Computed values

Within vdW-DF-cx, hexagonal SrCo3AlGa in No. 194 (remark: doubtful: it includes the strain energy of another functional's geometry) is found to have a mixing energy relative to SrCo3Ga2 and SrCo3Al2 in the P6/mmm structure of 2.539 meV per atom.